[r²SCAN] tetragonal AlRe2 in I4/mmm: formation energy per atom = -0.31 eV per atom
[r2SCAN+rVV10] ZnSeCl in P-3m1: net magnetic moment μ = 0.00 μB/atom
[r2SCAN+rVV10] monoclinic Ce3GdMnRb7S12 in C2: volume per atom = 28.2 Å^3/atom
[r2SCAN+U] orthorhombic FeK2O4Ti in Pca2_1: volumetric mass density = 3.18 g/cm^3, energy above the convex hull of competing phases = 28 meV atom⁻¹
[r²SCAN] rhombohedral Sn2Te3 in R-3m: formation energy per atom = -0.22 eV per atom
[r²SCAN] rhombohedral Al3Cu2O6Rb in R-3m: formation energy per atom = -2.32 eV per atom
[r2SCAN+rVV10] orthorhombic CsCuPo3Th in Cmcm, (010) face: ionisation energy = 2.59 eV
[r²SCAN] orthorhombic CaRhSi in Pnma: volume per atom = 17.9 Å^3/atom
[r²SCAN] BaThAs2 in R-3m: formation energy per atom = -1.59 eV per atom
[HSE06] Na23AuSi12O36 in P1: theoretical fundamental gap including spin–orbit effects = 5.14 eV, volumetric mass density = 2.87 g/cm^3, energy above the convex hull of competing phases = 20 meV atom⁻¹
[QSGW with the vertex] kyawthuite (BiO4Sb): vertex-corrected QSGW band gap = 5.13 eV, minimum direct band gap from QSGW with vertex corrections = 5.48 eV
[r²SCAN] CdZnSn2O6 in P-1: energy above the convex hull of competing phases = 28 meV atom⁻¹